First-principles data

crystal; space group; system; theory; remark; photon energy of vertical emission on electron capture at charge +2, if radiative [eV]; vertical optical transition energy for electron ionization at q = +1 [eV]
monoclinic HfO2; P21/c; Ti on Hf's site next to a vacancy of O, on the O site with 3 Hf neighbours at a mean 2.08 Å, net spin 0 μB at charge +2 and 1 μB at charge +1; HISS; such values missed their lab check; 2.12; 4.45